Simulation summary

bare Ru(0001), band of the symmetric C-H stretch of CH3 bonded to C (2 modes per cell) at the reacting site after the step SiH3(NiPr2) → SiH3* + NiPr2*, 1.0 nm² cell by r2SCAN+rVV10 (remark: such values missed their lab check in r2SCAN+rVV10; the product may have lower forms) => harmonic vibrational frequency of the band's lowest mode 3023 1/cm, highest harmonic frequency in the band 3028 1/cm
α-cristobalite SiO2(101) with 4.9 single silanols per nm², band of the Si-O stretch of OH bonded to Si (mixed with the motion of the slab's own bonds; 2 modes per cell) at the reacting site before the step O-HfI3* + H2S → O-HfI2(SH)* + HI (earlier: HfI4 binds at O-H and loses I as HI), 1.6 nm² cell by r2SCAN+rVV10 (remark: such values missed their lab check in r2SCAN+rVV10) => harmonic vibrational frequency of the band's lowest mode 958 1/cm, highest harmonic frequency in the band 987 1/cm, vibrational wavenumber (harmonic, probing field normal to the surface) 959 1/cm, harmonic vibrational frequency (E ∥ surface) 976 1/cm
W(110) (clean), band of the bend of CH bonded to two C and W (mixed with the C-C stretch of CH bonded to two C and W; the 7th highest in wavenumber of 7 such; 3 modes per cell) at the reacting site after the step aniline → NHPh* + H* (aniline dissociates at a bond to H), computational cell 1.1 nm² in area by r2SCAN+rVV10 (remark: such values missed their lab check in r2SCAN+rVV10; the product may have lower forms) => harmonic vibrational frequency of the band's lowest mode 672 1/cm, highest harmonic frequency in the band 731 1/cm
4H-SiC(0001), with one OH on each top Si atom, band of the rock of CH3 bonded to N (the higher in wavenumber of 2 such; 3 modes per cell) at the reacting site after the step O-H* + Hf(NMe2)4 → O-Hf(NMe2)3* + HNMe2, 1.0 nm² cell by r2SCAN+rVV10 (remark: an idealized termination; the product may have lower forms) => harmonic vibrational frequency of the band's lowest mode 1260 1/cm, highest harmonic frequency in the band 1273 1/cm
β-Si3N4(0001) with 6.0 NH2 and 6.0 NH per nm², band of the antisymmetric N-H stretch of weakly hydrogen-bonded NH2 bonded to Si (the lower in wavenumber of 2 such; 2 modes per cell) at the reacting site after the step N-H* + HfI4 → N-HfI3* + HI, 1.5 nm² cell by r2SCAN+rVV10 (remark: such values missed their lab check in r2SCAN+rVV10; the product may have lower forms) => harmonic vibrational frequency of the band's lowest mode 3558 1/cm, highest harmonic frequency in the band 3580 1/cm
Si0.5Ge0.5(100)-(2×1), with one H on each dimer atom, band of the antisymmetric deformation of CH3 bonded to C (mixed with the scissor of CH2 bonded to C and N; antisymmetric deformation of CH3 bonded to N; 8 modes per cell) at the reacting site after the step Si-H* + Hf(NEtMe)4 → Si-Hf(NEtMe)3* + HNEtMe, 1.2 nm² cell by r2SCAN+rVV10 (remark: one random arrangement of the alloy; the product may have lower forms) => harmonic vibrational frequency of the band's lowest mode 1463 1/cm, highest harmonic frequency in the band 1492 1/cm, vibrational wavenumber (harmonic, probing field normal to the surface) 1470 1/cm, harmonic vibrational frequency (E ∥ surface) 1479 1/cm
otherwise H-covered Si(110), band of the symmetric Ge-H stretch of GeH3 bonded to Ge (2 modes per cell) at the reacting site after the step Ge2H6(g) → GeH3* + GeH3* (at two bonded surface atoms (bare Ge and bare Ge)), 1.3 nm² cell by r2SCAN+rVV10 (remark: the product may have lower forms) => harmonic vibrational frequency of the band's lowest mode 2110 1/cm, highest harmonic frequency in the band 2115 1/cm, vibrational wavenumber (harmonic, probing field normal to the surface) 2115 1/cm, harmonic vibrational frequency (E ∥ surface) 2110 1/cm
(NH<sub>2</sub> + H)/AlN(10-10) at full coverage (one NH<sub>2</sub> atop each surface Al, one H atop each surface N), band of the bend of NH bonded to three Al (the 3rd highest in wavenumber of 4 such; 2 modes per cell) at the reacting site before the step N-H* + N-Hf(NH2)3* → (N)2Hf(NH2)2* + NH3 (earlier: HfCl4 binds at N-H and loses Cl as HCl, then NH3 replaces the grafted group's Cl with NH2, releasing HCl (three times)), computational cell 0.9 nm² in area by r2SCAN+rVV10 => harmonic vibrational frequency of the band's lowest mode 926 1/cm, highest harmonic frequency in the band 939 1/cm
Ir(111) (clean), band of the C-C stretch of CH bonded to two C and Co (mixed with the bend of CH bonded to two C and Co; the higher in wavenumber of 2 such; 2 modes per cell) at the reacting site after the step CoCp(CO)2 → Co(C5H5)(CO)* + CO*, computational cell 1.0 nm² in area by r2SCAN+rVV10 (remark: such values missed their lab check in r2SCAN+rVV10; the product may have lower forms) => harmonic vibrational frequency of the band's lowest mode 1369 1/cm, highest harmonic frequency in the band 1375 1/cm
anatase-phase TiO<sub>2</sub>(001) with 4.7 monodentate OH per nm², band of the Ti-O stretch of OH bonded to Ti (mixed with the bend of OH bonded to Ti; torsion of OH bonded to Ti; the higher in wavenumber of 2 such; 4 modes per cell), computational cell 1.3 nm² in area by r2SCAN+rVV10 (remark: such values missed their lab check in r2SCAN+rVV10; the real surface's full reconstruction is left out) => harmonic vibrational frequency of the band's lowest mode 796 1/cm, highest harmonic frequency in the band 842 1/cm
Al(111) (clean), band of the rock of CH3 bonded to Al (2 modes per cell) at the reacting site after the step SiMe3* → SiMe2* + Me* (earlier: SiMe3(NMe2) dissociates at its bond to NMe2), computational cell 1.1 nm² in area by r2SCAN+rVV10 (remark: such values missed their lab check in r2SCAN+rVV10; the product may have lower forms) => harmonic vibrational frequency of the band's lowest mode 621 1/cm, highest harmonic frequency in the band 652 1/cm
θ-TaN(0001), with a full layer of NH in the places of the next N, band of the symmetric Ta-N stretch of NH bonded to three Ta (mixed with the skeletal bend at NH bonded to three Ta; 11 modes per cell), computational cell 0.9 nm² in area by r2SCAN+rVV10 (remark: such values missed their lab check in r2SCAN+rVV10; an idealized termination) => harmonic vibrational frequency of the band's lowest mode 591 1/cm, highest harmonic frequency in the band 600 1/cm